Simulation summary

gaseous Co(Me-amd)3, Me-amd: N,N'-dimethylacetamidinato by ωB97M-V//PBE0-D3(BJ) => multiplicity of the most stable spin state 1
gas-phase reaction AlMeCl2 + HF → AlFCl2 + CH4 by ωB97M(2)//PBE0-D3(BJ) => ΔH(298 K) of reaction -160.8 kJ mol⁻¹
the gas-phase dissociative electron attachment e⁻ + TaO2(OH) → TaO(OH)⁻ + O by PBE0-D3(BJ)//ωB97X-D3(BJ) (remark: not checked against measurements) => 0 K thermochemical threshold energy 5.42 eV
AbC AbC-stacked parallel PtS2-on-HfS2 heterobilayer, stacking listed bottom to top, anions in uppercase, layers strained to a common in-plane lattice constant by rev-vdW-DF2 (remark: not checked against measurements; sensitive to the choice of valence shells) => interlayer spacing d (between the facing atomic planes) 2.824 angstrom
isolated slab with 2 metal-atom layers built from bulk ferroelectric Pca21 ZrO2 in the (111) orientation, polar direction c, O → 2 F exchanges at a density of 4 per 46 Å² per surface, face signs follow the as-cut polarization by r2SCAN+rVV10 (remark: not checked against measurements; the film left that phase as it relaxed, and what it became depends on the search; the phase may yet survive in DFT) => average net cation charge from Bader analysis in cation layer 1, counted from the face with positive bound charge 2.77 e, average net cation charge from Bader analysis in cation layer 2, counted from the face with positive bound charge 2.76 e
one Na atom on free-standing monolayer 1T-HfS2 with two S vacancies, one in each face and as close as they can be, at its deepest site by r2SCAN+rVV10 (remark: the spin state depends on the k-mesh) => Hirshfeld magnetic moment of Na 0.00 μ_B, total magnetisation 1 μ_B
zincblende SiGe, Vac_Si–B_Ge complex, ordered-alloy cell, N↑ − N↓ equivalent to 2 μB with defect charge -1 and 1 μB with defect charge -2 by HISS (remark: the spin is unsure; the pair isn't bound at some charges) => ΔQ in the one-dimensional configuration coordinate diagram (-1/-2) 2.71 amu^½ Å, max. atomic displacement, -1/-2 0.15 angstrom
[Pd(NH3)3(H2O)]²⁺ dissolved in water, four-coordinate square planar, total spin 0 by B3LYP-D4/C-PCM with no outer waters => shortest bond length from Pd to ammonia 2.030 Å, longest bond length from Pd to ammonia 2.059 Å, Pd–OH₂ distance 2.097 angstrom
Mo(110) with adsorbed MoOCl2 by r2SCAN+rVV10//rev-vdW-DF2 (remark: the same calculation in rev-vdW-DF2 missed its lab check on binding energies; some starts fell apart, so it may be short-lived) => ΔG_ads (harmonic approximation, 200 °C, 10 Pa) -3.77 eV, ΔG_ads (harmonic approximation, 300 °C, 10 Pa) -3.48 eV, ΔG_ads (harmonic approximation, 400 °C, 10 Pa) -3.19 eV
gas-phase reaction Ba(dmae)2 → Ba(dmae) + dmae, dmae: 2-dimethylaminoethoxo by a collision-limit estimate on r2SCAN-D4//PBE0-D3(BJ) (remark: not checked against measurements) => log10 of an upper bound on the high-pressure rate constant in s⁻¹ at 200 °C -22.1, log10 of an upper bound on the high-pressure rate constant in s⁻¹ at 300 °C -14.5, log10 of an upper bound on the high-pressure rate constant in s⁻¹ at 400 °C -9.2
the reaction CCCC* → 2 C2* on Si-terminated PtSi(011) (axes b < a < c) by harmonic transition-state theory on rev-vdW-DF2 (remark: this method missed its lab check on barriers) => log10 of the forward rate coefficient in s⁻¹ at 200 °C -19.6, log10 of the forward rate coefficient in s⁻¹ at 300 °C -13.9, log10 of the forward rate coefficient in s⁻¹ at 400 °C -10.0, log10 of the site-normalized backward rate constant in s⁻¹ at unit coverages, 300 °C 4.8
gaseous Ti(NH2)4, name: tetraamidotitanium by PBE0-D3(BJ)//ωB97X-D3(BJ) (remark: not checked against measurements) => VIE 8.63 eV, IP_ad 7.90 eV, EA (adiabatic) 0.11 eV, anion vertical electron detachment energy (VEDE) 0.70 eV
Si(100)-(2×1):H with H–Si–Si–H dimers, surface Si atom (bonded to 3 Si, and to Hf of the adsorbate; level with the adsorbate-free surface's top heavy atom) beside the adsorbed product of the step Si-H* + HfBr4 → Si-HfBr3* + HBr, surface concentration Γ = 0.85 nm⁻² by r2SCAN on r2SCAN+rVV10 geometries (remark: the product may have lower forms) => ground-state Bader charge of Si -0.34 e, final-state Bader charge of Si, including the core-hole charge -1.40 e
gas-phase ion-pair formation e⁻ + Me2O → OCH3⁺ (rearranged) + CH3⁻ + e⁻, parent molecule: dimethyl ether by CCSD(T)//ωB97X-D3(BJ) (remark: not checked against measurements) => 0 K thermochemical threshold energy 10.61 eV
[AuCl2(H2O)2]+ in water, four-coordinate square planar, total spin 0 by B3LYP-D4/C-PCM with no outer waters => d(Au–Cl) 2.269 angstrom, Au–OH₂ distance 2.090 angstrom
clean Ru(0001) surface, Sn atom (bonded to 4 N, and to 2 Ru of the surface) of intact adsorbed Sn(NMe2)4, surface concentration Γ = 0.99 nm⁻² by RPBE ΔSCF on r2SCAN+rVV10 geometries (remark: not checked against measurements; partly dissociated, with a bond stretched by over 18%; at best metastable, as a reacted form is lower) => core-level Sn 3d5/2 binding-energy shift (relative to Sn bonded to 4 N in gaseous Sn(NMe2)4, after adding the adsorbate-free surface's work function) -1.34 eV